Simulation summary

compound	system	theory	remark	mean ICOHP of the intact O–Al back bonds before modification, for surface O bonded to 1 H of the added atoms [eV]	mean ICOHP of the intact O–Al back bonds after modification, for surface O bonded to 1 added H [eV]
rearranged OH-terminated amorphous Al$_{2}$O$_{3}$ after adsorption of 3.6 HF/nm²	1.11 nm² cell	r²SCAN+rVV10	a rebuilt layer, which a real surface needn't reach; from a provisional projection; one patch of a glass that a learned potential made	-5.53	-5.73